| Formula | Case | Functional | Remark | Bader charge on N in the ground state [e] | Bader charge of N with the core hole (hole charge included) [e] |
|---|---|---|---|---|---|
| (0001)-oriented β-Si3N4 with surface concentrations of 6.0 × 10¹⁴ NH2/cm² and 6.0 × 10¹⁴ NH/cm² | surface N atom (bonded to 2 H and Si, and to Ga of the adsorbate; donating an H bond to N; level with the adsorbate-free surface's top heavy atom) beside the adsorbed product of the step N-GaMe2* + NH3 → N-GaMe(NH2)* + CH4 (earlier: GaMe3 binds at N-H and loses Me as CH4), adsorbate coverage of 0.67 per nm² | r2SCAN on r2SCAN+rVV10 geometries | the product may have lower forms | -1.61 | -1.43 |